Calculated properties

| compound | space group | system | functional | remark | result |
|---|---|---|---|---|---|
| AlGaSb2O8 | P2 | -1% biaxial strain in the (001) plane | r²SCAN+rVV10 | - | elastic strain energy 2.642 meV per atom; direction-averaged in-plane stress σip (positive for tension) -4.219 GPa |
| In2O3 | C2/m, no. 12 | uniaxial [100] strain of +3% | r²SCAN+D4 | - | elastic strain energy 2.818 meV per atom; uniaxial stress (tension positive) 1.340 GPa |
| Zn4BeMgSe2Te4 | Cm, no. 8 | - | HSE06 | doubtful | harmonic mean of the directional hole effective masses 0.321 m_e |
| FeMn3Hf2 | R-3m, no. 166 | uniaxial [0001] strain of +2% | HSE06 | doubtful | elastic strain energy 4.220 meV per atom; uniaxial stress (tension positive) 3.619 GPa |
| AuSbS2 | Pnma, no. 62 | - | HSE06+D3(BJ) | - | calculated minimum vertical band gap 1.533 eV; harmonic mean of the directional hole effective masses 0.671 m_e |
| Sr3PCl3 | Pm-3m, no. 221 | - | TASK | - | calculated electronic band gap 2.93 eV |
| SnAgLu | P6_3mc, no. 186 | at the lattice parameters of ScAgSn | r²SCAN | doubtful | intraband plasma frequency ωp (E ∥ c) 1.574 eV |
| K4CsH5 | C2/m, no. 12 | - | PBEsol | - | volume per atom 23.8 Å3/atom |
| Ga2Cu2Y | I4/mmm, no. 139 | - | HSE06 | - | DOS within ~0.2 eV of EF 0.369 states/eV per atom |
| PtCu | Pmma, no. 51 | - | r²SCAN | - | volume per atom 13.5 Å3/atom |
| PdTi2N | R-3m, no. 166 | - | PET-OMat-S (machine-learned potential) | - | single-crystal elastic constant C44 58.40 GPa; Poisson's ratio (Voigt–Reuss–Hill average) 0.297; polycrystalline longitudinal sound velocity 6.393 km/s; transverse elastic wave velocity in the polycrystal 3.437 km/s; θD from the mean sound velocity 487.3 K |
| Cs2SN2 | R-3m, no. 166 | - | SCAN | - | volume per atom 28.7 Å3/atom |
| Y2Pt3Cu | R-3m | - | PBEsol | - | intrinsic resistivity at 300 K 25.9 micro-ohm cm |
| CaAg2O4 | I41/a | - | r²SCAN | - | formation energy -1.11 eV per atom |
| Ag2ScNaCl6 | R3, no. 146 | - | PBEsol | - | lowest ω_opt(Γ) (< 0 if imaginary) 36.58 cm^-1; orientationally averaged electronic relative permittivity εr,∞ 3.892; directionally averaged long-wavelength refractive index 1.973; refractive index difference ne − no -0.033 |
| Ta4Sr2PbBa5O18 | P-6, no. 174 | - | r²SCAN | - | harmonic mean of the directional hole effective masses 5.680 m_e; maximum phonon frequency at Γ (simulation cell) 817.7 cm^-1 |